Computed values

Y$_{2}$Ir$_{5}$SnSi$_{2}$ (P4/mbm, No. 127) | r2SCAN meta-GGA | density of states at the Fermi level with spin-orbit coupling 0.29 per eV per atom
CuAgAu$_{4}$Zn$_{2}$ (R$\bar{3}$m, No. 166) | r2SCAN meta-GGA | density of states at the Fermi level with spin-orbit coupling 0.25 per eV per atom
PtIrO4 (P2/m) | r2SCAN meta-GGA | density of states at the Fermi level with spin-orbit coupling 0.17 per eV per atom | cohesion energy calculated with SO coupling 4.61 eV/atom
Ba6Au3Sn (P21/m) | r2SCAN meta-GGA | density of states at the Fermi level with spin-orbit coupling 0.70 per eV per atom
CuAmS$_{2}$ (P2$_{1}$/c, No. 14) | r2SCAN meta-GGA | density of states at the Fermi level with spin-orbit coupling 0.79 per eV per atom
Sr$_{3}$Rh$_{2}$Sb$_{4}$ (C2/m, No. 12) | r2SCAN+rVV10 | density of states at the Fermi level with spin-orbit coupling 0.43 per eV per atom
Hf$_{2}$ZnAs (P2$_{1}$/m, No. 11) | r2SCAN meta-GGA | density of states at the Fermi level with spin-orbit coupling 0.45 per eV per atom
Dy$_{3}$Pt$_{2}$Ga$_{9}$ (Immm, No. 71) | r2SCAN meta-GGA | density of states at the Fermi level with spin-orbit coupling 0.28 per eV per atom
Sr$_{4}$Au$_{5}$Zn$_{2}$ (P2/m, No. 10) | r2SCAN meta-GGA | density of states at the Fermi level with spin-orbit coupling 0.44 per eV per atom
TaV$_{2}$Pd$_{8}$ (C2/m, No. 12) | r2SCAN meta-GGA | density of states at the Fermi level with spin-orbit coupling 0.74 per eV per atom
Ta$_{5}$P$_{4}$ (I4/m, No. 87) | r2SCAN meta-GGA | density of states at the Fermi level with spin-orbit coupling 0.30 per eV per atom | cohesion energy calculated with SO coupling 6.48 eV/atom
SrPd$_{2}$SbAs (I4/mmm, No. 139) | r2SCAN meta-GGA | density of states at the Fermi level with spin-orbit coupling 0.39 per eV per atom